DFT results

alpha-Al2O3 [R-3c], Cl on O's site, charge +1; r2SCAN; minimum principal value of the onsite force-constant tensor Φ_ii of the chlorine atom 10.0 eV/Å²; intermediate principal value of the onsite force-constant tensor Φ_ii of the chlorine atom 22.1 eV/Å²; largest eigenvalue of the on-site force-constant matrix of Cl 30.5 eV/Å²
zinc-blende boron nitride, chlorine-on-nitrogen substitution, q = +2; HSE06 (remark: from a small supercell, whose images affect the defect strongly); onsite force constant Φ_ii of the chlorine atom along any direction 29.2 eV/Å²
zinc-blende boron monophosphide [F4̄3m], chlorine-on-phosphorus substitution, q = +2; r2SCAN; onsite force constant Φ_ii of the chlorine atom along any direction 5.8 eV/Å²
bixbyite In2O3 [Ia-3], Cl on O's site, charge +1; HSE06; minimum principal value of the onsite force-constant tensor Φ_ii of the chlorine atom 5.8 eV/Å²; intermediate principal value of the onsite force-constant tensor Φ_ii of the chlorine atom 6.9 eV/Å²; largest eigenvalue of the on-site force-constant matrix of Cl 17.7 eV/Å²
4H-carborundum, chlorine-on-carbon substitution, 4H polytype, +3 charge state at the carbon h site; r2SCAN; minimum principal value of the onsite force-constant tensor Φ_ii of the chlorine atom 10.8 eV/Å²; intermediate principal value of the onsite force-constant tensor Φ_ii of the chlorine atom 11.0 eV/Å²; largest eigenvalue of the on-site force-constant matrix of Cl 11.0 eV/Å²
carbon [Fd3̄m], substitutional chlorine impurity, charge state +2, 1 unpaired electron; PBEsol (remark: from a small supercell, whose images affect the defect strongly; the force constants are rough); minimum principal value of the onsite force-constant tensor Φ_ii of the chlorine atom 29.4 eV/Å²; intermediate principal value of the onsite force-constant tensor Φ_ii of the chlorine atom 31.1 eV/Å²; largest eigenvalue of the on-site force-constant matrix of Cl 31.1 eV/Å²